Computed values

Calculations on tetragonal La$_2$Ir$_3$PtGe$_4$ (P-4m2) with r2SCAN yield a mean Bader charge (La) of 1.63 e, a mean Bader charge (Ir) of -1.15 e, a mean Bader charge (Pt) of -0.84 e and a mean Bader charge (Ge) of 0.26 e.
Calculations on trigonal SnSb$_{11}$ (P3m1) with r2SCAN+rVV10 yield a mean Bader charge (Sn) of 0.26 e and a mean Bader charge (Sb) of -0.02 e.
Calculations on rhombohedral Cs$_3$K$_3$SrI$_8$ (R-3m) with r2SCAN+rVV10 yield a mean Bader charge (Cs) of 0.82 e, a mean Bader charge (K) of 0.83 e, a mean Bader charge (Sr) of 1.55 e and a mean Bader charge (I) of -0.81 e.
Calculations on monoclinic Sc$_2$Pd$_3$Au$_4$ (C2/m) with r2SCAN yield a mean Bader charge (Sc) of 1.70 e, a mean Bader charge (Pd) of -0.38 e and a mean Bader charge (Au) of -0.56 e.
With r2SCAN, we obtain for tetragonal Pt$_5$Ag$_4$ (I4/mmm) a mean Bader charge (Pt) of -0.19 e and a mean Bader charge (Ag) of 0.24 e.
With r2SCAN, we obtain for CsNa3TiO4 (P-1) a mean Bader charge (Cs) of 0.80 e, a mean Bader charge (Na) of 0.86 e, a mean Bader charge (Ti) of 2.16 e and a mean Bader charge (O) of -1.39 e.
Calculations on C13H17FO3S (P21) with r2SCAN+rVV10 yield a mean Bader charge (C) of 0.05 e, a mean Bader charge (H) of 0.05 e, a mean Bader charge (O) of -1.33 e, a mean Bader charge (S) of 3.27 e and a mean Bader charge (F) of -0.68 e.
Calculations on rhombohedral Sc$_2$Ti$_3$Zn$_2$ (R3m) with r2SCAN yield a mean Bader charge (Sc) of 1.37 e, a mean Bader charge (Ti) of 0.08 e and a mean Bader charge (Zn) of -1.50 e.
With r2SCAN, we obtain for orthorhombic Nb$_5$Rh (Cmmm) a mean Bader charge (Nb) of 0.30 e and a mean Bader charge (Rh) of -1.50 e.
Calculations on tetragonal CaZrPt$_2$ (P4/mmm) with r2SCAN yield a mean Bader charge (Ca) of 1.38 e, a mean Bader charge (Zr) of 1.84 e and a mean Bader charge (Pt) of -1.61 e.
With r2SCAN, we obtain for orthorhombic Co$_2$AgZn$_3$ (Cmmm) a mean Bader charge (Co) of -0.02 e, a mean Bader charge (Ag) of -0.37 e and a mean Bader charge (Zn) of 0.14 e.
With r2SCAN, we obtain for orthorhombic La$_3$Pd$_2$Sn$_7$ (Cmmm) a mean Bader charge (La) of 1.45 e, a mean Bader charge (Pd) of -0.97 e and a mean Bader charge (Sn) of -0.34 e.
With r2SCAN, we obtain for Y2FeAu (P4/mmm) a mean Bader charge (Y) of 1.52 e, a mean Bader charge (Fe) of -1.37 e and a mean Bader charge (Au) of -1.67 e.
Calculations on trigonal Cu$_{10}$ZnAl$_6$ (P-31m) with r2SCAN yield a mean Bader charge (Cu) of -0.85 e, a mean Bader charge (Zn) of -0.54 e and a mean Bader charge (Al) of 1.51 e.
Calculations on orthorhombic lithium iron silicate (Pmn2$_1$) with r2SCAN+U yield a mean Bader charge (Li) of 0.89 e, a mean Bader charge (Fe) of 1.42 e, a mean Bader charge (Si) of 3.30 e and a mean Bader charge (O) of -1.63 e.
With r2SCAN+U+rVV10, we obtain for trigonal NiTcBr$_6$ (P-31m) a mean Bader charge (Ni) of 0.99 e, a mean Bader charge (Tc) of 1.41 e and a mean Bader charge (Br) of -0.40 e.